Computed values

According to LC-ωPBE-D3(BJ)/SMD//B3LYP-D4, the HF-mediated oxidation of the Si-H linkage of cluster Si(GeH3)3-H (SiGe model) by H2O2 in H2O (3 extra waters included explicitly, relative to the preassociated etchant at 1 M, single-step oxidation path) (remark: this method missed its lab check) has an effective activation Gibbs energy at 25 °C (maximum rise above the lowest preceding minimum, reactants included) of 164.6 kJ/mol and a decadic logarithm of the Eyring–Polanyi rate per bond in s⁻¹ at 25 °C with the pre-formed etchant complex at 1 mol dm⁻³ of -16.1. According to DD-r2SCAN, the S vacancy neighboring substitutional Al on the Zn site in zinc-blende ZnS (space group #216) (most stable configuration of each charge state) (remark: the pair may not be bound; not checked against measurements) has a lowest principal value of the force dipole tensor at defect charge q = +3, Fermi level at the top of the valence band (positive when it dilates the crystal) of 13.8 eV, an intermediate principal double-force moment of the defect (elastic dipole, positive = expansive), charge +3, Fermi level at the top of the valence band of 13.8 eV and an elastic dipole tensor, max. principal value (q = +3, E_F at VBM, > 0 for expansion) of 15.6 eV.